Simulation summary

Calculations on a Cl atom (in Cl2Hf; bonded to Hf, and to Hf of the surface) of the adsorbed product of the step O-H* + O-HfCl3* → (O)2HfCl2* + HCl (earlier: HfCl4 binds at O-H and loses Cl as HCl) on amorphous HfO2 with 6.7 OH groups/nm² (surface coverage 0.84 nm⁻²) with PBEsol ΔSCF on r2SCAN+rVV10 geometries (remark: its lab check passed, but had no case like this; one small patch, and a learned potential made the glass; the product may have lower forms) yield a Cl 2p3/2 core ionization energy (relative to the vacuum level of the surface with no adsorbate, calibrated using one experimental peak) of 203.16 eV.
With r2SCAN ΔSCF on r2SCAN+rVV10 geometries, we obtain for a surface Cl atom (bonded to Al, and to Zr of the adsorbate; 0.1 Å below the adsorbate-free surface's top heavy atom) beside the adsorbed product of the step O-H* + Zr(NMe2)4 → O-Zr(NMe2)3* + HNMe2 on chlorinated α-Al2O3(0001), with 5.1 terminal Cl and 5.1 bridging OH per nm² (surface coverage 0.73 nm⁻²) (remark: its lab check passed, but had no case like this; the product may have lower forms) a Cl 2p3/2 core ionization energy (relative to the vacuum level of the surface with no adsorbate, calibrated using one experimental peak) of 206.83 eV.
Calculations on a Cl atom (in ClMoO2; bonded to Mo) of reacted MoO2Cl2 (split into ClMoO2 (on W) and Cl (on W)) on W(110)-(2×1) with 0.5 ML of O in threefold hollow sites (surface coverage 0.88 nm⁻²) with RPBE ΔSCF on r2SCAN+rVV10 geometries (remark: its lab check passed, but had no case like this; other products may be lower) yield a Cl 2p3/2 core-level binding energy relative to E_F (calibrated against one experimental peak) of 198.45 eV.
Calculations on a Cl atom (in Cl4Mo; bonded to Mo, and to 2 Ni of the surface; one of 2 alike) of the adsorbed product of the step MoCl5 → MoCl4* + Cl* on bare Ni(111) (coverage 1.20 per nm²) with r2SCAN ΔSCF on r2SCAN+rVV10 geometries (remark: its lab check passed, but had no case like this; the product may have lower forms) yield a Cl 2p3/2 core-level binding energy relative to E_F (calibrated against one experimental peak) of 198.57 eV.
Calculations on a Cl atom (bonded to Ge of the surface) of reacted BCl3 (split into BCl2HO (with OH from the slab, with no bond to the surface) and Cl (on Ge)) on OH/H-terminated Ge(100)-(2×1) (one of each per dimer, all OH on the same side of the dimer row) (surface coverage 0.78 nm⁻²) with PBEsol ΔSCF on r2SCAN+rVV10 geometries (remark: its lab check passed, but had no case like this; other products may be lower) yield a Cl 2p3/2 core ionization energy (relative to the vacuum level of the surface with no adsorbate, calibrated using one experimental peak) of 203.25 eV.
Calculations on a Cl atom (bonded to W, and to Si of the surface; one of 3 alike) of intact adsorbed WCl5 on bare CoSi2(111), ending in a Si-Co-Si trilayer (coverage 0.91 per nm²) with PBEsol ΔSCF on r2SCAN+rVV10 geometries (remark: its lab check passed, but had no case like this; may be in another magnetic state; at best metastable, as a reacted form is lower) yield a Cl 2p3/2 core-level binding energy relative to E_F (calibrated against one experimental peak) of 198.90 eV.
With RPBE ΔSCF on r2SCAN+rVV10 geometries, we obtain for a Cl atom (bonded to W, and to Ir of the surface; Cl-W 2.40 Å, Cl-surface Ir 2.40 Å; one of 2 alike) of intact adsorbed WCl5 on adsorbate-free Ir(111) (surface coverage 0.98 nm⁻²) (remark: its lab check passed, but had no case like this) a Cl 2p3/2 core-level binding energy relative to E_F (calibrated against one experimental peak) of 198.59 eV.
With r2SCAN ΔSCF on r2SCAN+rVV10 geometries, we obtain for a Cl atom (bonded to Ti of the surface; one of 2 alike) of reacted SiCl2 (split into Si (on Si and Ti) and 2 × Cl (on Ti)) on clean C54-TiSi2(001) (surface coverage 0.64 nm⁻²) (remark: its lab check passed, but had no case like this; the thin slab distorts; the surface is metastable, as it has a lower form; other products may be lower) a Cl 2p3/2 core-level binding energy relative to E_F (calibrated against one experimental peak) of 197.96 eV.
With HSE06 ΔSCF on r2SCAN+rVV10 geometries, we obtain for a surface Cl atom (bonded to Ti of the adsorbate; 2.8 Å above the adsorbate-free surface's top heavy atom) beside reacted TiI4 (split into ClI3Ti (with Cl from the slab, with no bond to the surface) and I (on Si)) on Cl/Si(100)-(2×1) (1 ML, one Cl per dimer atom) (surface coverage 0.85 nm⁻²) (remark: its lab check passed, but had no case like this; other products may be lower) a Cl 2p3/2 core ionization energy (relative to the vacuum level of the surface with no adsorbate, calibrated using one experimental peak) of 204.61 eV.
Calculations on a Cl atom (bonded to Ge, and to Si of the surface) of intact adsorbed GeCl4 on clean NiSi(010) surface (indexed in Pnma with b as the shortest axis) (surface coverage 0.89 nm⁻²) with RPBE ΔSCF on r2SCAN+rVV10 geometries (remark: its lab check passed, but had no case like this; the thin slab distorts; the surface is metastable, as it has a lower form; partly dissociated, with a bond stretched by over 18%; at best metastable, as a reacted form is lower) yield a Cl 2p3/2 core-level binding energy relative to E_F (calibrated against one experimental peak) of 199.09 eV.
Calculations on a Cl atom (bonded to In of the surface) of the adsorbed product of the step MoO2Cl2 → MoO2Cl* + Cl* on bare InAs(110) (coverage 0.64 per nm²) with r2SCAN ΔSCF on r2SCAN+rVV10 geometries (remark: its lab check passed, but had no case like this; the product may have lower forms) yield a Cl 2p3/2 core ionization energy (relative to the vacuum level of the surface with no adsorbate, calibrated using one experimental peak) of 202.46 eV.
With HSE06 ΔSCF on r2SCAN+rVV10 geometries, we obtain for a Cl atom (in Cl3Si; bonded to Si; Cl-Si 2.05 Å; one of 2 alike) of the adsorbed product of the step Si2Cl6 → SiCl3* + SiCl3* (SiCl3 = trichlorosilyl) on clean rutile TiO2(110) surface (surface coverage 0.87 nm⁻²) (remark: its lab check passed, but had no case like this; the product may have lower forms) a Cl 2p3/2 core ionization energy (relative to the vacuum level of the surface with no adsorbate, calibrated using one experimental peak) of 204.43 eV.